Simulation summary

At the MS-PBEl level, GaIr2Mn in Fm-3m shows an average DOS within approximately ±0.2 eV of the Fermi level of 0.608 states/eV per atom, a mean magnitude of the group velocity on the Fermi surface of 3.016 10⁵ m/s, a spin polarization ratio near the Fermi energy of 92.47 % and a maximum local spin moment of 3.562 Bohr magnetons.